Within PBEsol, MgZnHg6SeSTe6 [R3m] (-1.5% biaxial strain in the (0001) plane) is found to have a V/N of 30.9 Å^3/atom. ScInN$_{2}$ [#166] was studied in PBE, where its unit-cell edge length a equals 3.272 angstrom, its lattice parameter c equals 31.79 angstrom, its ρ equals 6.348 g/cm3, its avg. NN distance r$_{NN}$ equals 2.293 angstrom, its smallest first-neighbour distance of scandium equals 2.261 angstrom and its maximum first-shell bond length around scandium equals 2.292 angstrom. wurtzite AlSb [P63mc] (-4.5% biaxial strain in the (0001) plane, other dimensions held) was studied in HSE06@PBE, where its computed direct band gap equals 2.187 eV. In experiments on unstrained AlSb (zincblende, F-43m), the smallest direct gap is 2.3 eV (295 K, critical point E0, electroreflectance). Within PW91, Hf$_{3}$Co$_{3}$Ge$_{2}$Si [#189] (remark: doubtful: it includes the strain energy of another functional's geometry) is found to have a formation energy from the elements of -0.66 eV/atom.